Calculated properties

When Cmcm BaPd(010) on Im-3m W(110) is calculated with r2SCAN+rVV10, the work of separation is 1.91 J/m², the shortest distance across is 2.56 Å and the contact potential is -2.79 eV.

We ran r2SCAN+rVV10 on orthorhombic ZrSi(010) grown on pyrite CoS2(100) and found that its work of separation is 1.71 J/m², its shortest distance across is 2.47 Å and its contact potential is -0.25 eV.

We ran r2SCAN+rVV10 on In(101) on IrO2(101) (rutile structure) (remark: this method failed its lab check) and found that its work of separation is 2.11 J/m², its work of adhesion (at most twice the metal's surface energy) is 1.03 J/m² and its contact angle is 0 degrees.

When P-4m2 HgCdTe2(001) [zincblende (100)] on I4/mmm Ca4Bi2O(001) is calculated with r2SCAN+rVV10, the work of separation is 0.65 J/m², the shortest distance across is 3.03 Å and the interface dipole is 0.92 eV.